Simulation summary

With r²SCAN, we obtain for Re_Pb in orthorhombic perovskite PbZrO3 (space group No. 55) (4h site, CN = 8 (O), d_avg = 2.73 Å) a distance from the Re atom to its nearest neighbour, O (charge +2) of 2.03 Å, a displacement of the Re atom from the lattice site (charge +2) of 0.61 Å, a distance from the Re atom to its nearest neighbour, O (charge 0) of 2.01 Å, a displacement of the Re atom from the lattice site (charge 0) of 1.32 Å, a distance from the Re atom to its nearest neighbour, O (charge -1) of 2.08 Å and a displacement of the Re atom from the lattice site (charge -1) of 1.82 Å.